r2SCAN predicts that Ir<sub>4</sub>P<sub>3</sub>N<sub>5</sub> (P1) has a V/N of 11.4 Å^3/atom.